PET-MAD-S 1.6 (machine-learned potential) predicts that AlIn₄AsSb₄ (R3m) has a wavenumber of the lowest-lying optical phonon at the Brillouin zone centre (negative if imaginary) of 28.59 cm-1.